Simulation summary

PBEsol ΔSCF on HSE06+D3(BJ) geometries gives an S atom (bonded to 3 Hf at 2.48 to 3.02 Å; 0.6 Å from the defect's centre; 0.5 Å into the amorphous HfO2 from the interface) at an O vacancy (charge 0; 1.1 Å into the amorphous HfO2 from the interface) in a stack of a-HfO2 on monolayer MoS2 (remark: atoms' shifts narrowly missed their lab check; one small model of the interface; includes a wider rearrangement of the stack; atoms move off their sites) a S 2p BE shift vs. the same atom without the defect of -2.02 eV, an initial-state contribution to the S 2p core-level shift relative to the same atom without the defect of -2.47 eV and a final-state relaxation contribution to the S 2p BE shift vs. the same atom with no defect of 0.45 eV. r²SCAN ΔSCF on HSE06+D3(BJ) geometries predicts that an S atom (bonded to 3 Mo at 2.35 to 2.36 Å; 3.1 Å from the defect's centre; 1.5 Å into the monolayer MoS2 from the other interface) at an S vacancy (charge 0; 1.6 Å into the monolayer MoS2 from the interface) in a stack of a-Al2O3 on monolayer MoS2 (remark: atoms' shifts narrowly missed their lab check; one small model of the interface) has a S 2p core-level binding-energy shift relative to the mean line inside the defect-free monolayer MoS2 of 0.04 eV. PBEsol ΔSCF on r²SCAN geometries predicts that Lu on Hf's site next to S on O's site in monoclinic HfO2 in P21/c (charge +1, on the O site with 3 Hf at 2.04 to 2.14 Å, atom: S with 1 O at 1.72 Å, 3 Hf at 2.51 to 2.67 Å and 1 Lu at 2.69 Å, part of the defect) (remark: such values missed their lab check, which had only other elements) has a S 2p core-level shift with respect to S_O in the 0 charge state of 2.70 eV. PBEsol ΔSCF on r²SCAN geometries predicts that a magnesium-for-indium substitution neighboring a sulfur-for-phosphorus substitution in zinc-blende InP (charge 0, atom: S with 1 Mg at 2.53 Å and 3 In at 2.62 Å, part of the defect) (remark: such values missed their lab check, which had only other elements; one k-point can split like atoms by about 0.3 eV) has a S 2p core-level shift with respect to S_P in the +1 charge state of -0.31 eV.